Computed values

Formula; Symmetry; Theory; Result
YBiO2F2; P-4m2, tetragonal; r2SCAN; "per-atom electron population of the occupied O(2p) states 5.0; VBM-referenced center of mass of the occupied O 2p partial DOS -2.33 eV; per-atom electron population of the occupied F(2p) states 5.6; VBM-referenced center of mass of the occupied F 2p partial DOS -5.75 eV"
Sc3HfZn8; P3m1, trigonal; r2SCAN; DOS at EF 0.59 per eV per atom
K4Nb8SiO18(PO4)4; P-4m2, tetragonal; r2SCAN; "pressure derivative of the band gap 58.6 meV/GPa; calculated ∂Eg/∂(ln V) -5.16 eV; calculated direct band gap deformation potential ∂Eg,dir/∂ln V -5.16 eV; B 88.1 GPa"
SrGe2F6; C2/m; r²SCAN+rVV10; "magnitude of the Ge quadrupole coupling constant 84.5 MHz; highest-frequency Ge NQR line 14.0 MHz"
Li2PbThBr8; P-1; r²SCAN shifted to the HSE06 gap + spin-orbit coupling; "threshold energy for direct absorption of 1 per micrometer 4.09 eV; calculated E_onset − Eg 0.11 eV; threshold energy for direct absorption of 10 per micrometer 4.12 eV; direct contribution to the absorption coefficient at 589 nm 0.00 per μm; η_max of an ideal 0.5 μm thick solar cell (direct transitions only) 0.0 %"
YAg2Sn2; P4/nmm, tetragonal; r2SCAN; "principal component of the electric field gradient at the yttrium site 5.04 ×10²¹ V/m²; (Vxx − Vyy)/Vzz at the Y site 0.00"
C18H18N8NiO2; P-1, triclinic; HSE06; calculated energy band gap 4.36 eV
SrRhGa2; R-3m, rhombohedral; r2SCAN; "volume-normalised absorption cross-section of a small spherical particle in water over 400–700 nm 26 μm²/μm³; volume-normalised absorption cross-section of a small spherical particle in water over 700–1350 nm 4.8 μm²/μm³"
YCoGa2; Pnma, orthorhombic; r2SCAN; cell volume per atom 17.1 Å3/atom
Pt9CuSn2; P4/mmm; r2SCAN; DOS at EF 0.78 per eV per atom
CoFeRhSe4; P4122, tetragonal; r2SCAN; "mean Co Bader volume 10.4 Å^3; mean Fe Bader volume 14.8 Å^3; mean Rh Bader volume 15.4 Å^3; mean Se Bader volume 23.3 Å^3"
YNiAl2; Cmcm; r2SCAN; DOS at EF 0.38 per eV per atom